First-principles data

| Compound | Case | Theory | Remark | Result |
|---|---|---|---|---|
| N diffusion along the (10-11)[1-210] symmetric tilt grain boundary in hcp Ru | - | RPBE | the same calculation in r2SCAN missed its lab check | diffusion barrier of interstitial N along [1-210] 0.81 eV; diffusion barrier of interstitial N along [10-1-2] 1.50 eV |
| N diffusion along the coincidence interface of Rh(111) with Ti-terminated TiN(111) | matched at 16:13 surface cells, rotated by 13.9°, TiN strained by -0.4% and -0.4% | DFT-PBEsol | the same calculation in r2SCAN missed its lab check; an idealized interface | diffusion barrier of interstitial N along [-101] 2.11 eV; diffusion barrier of interstitial N along [1-21] 2.11 eV |